DFT results

At the DFT (r2SCAN) level, Ti6BAs2 in P-62m, #189 shows an absorption of a small sphere in water (400 to 700 nm) of 14 μm²/μm³ and an absorption of a small sphere in water (700 to 1350 nm) of 4.0 μm²/μm³.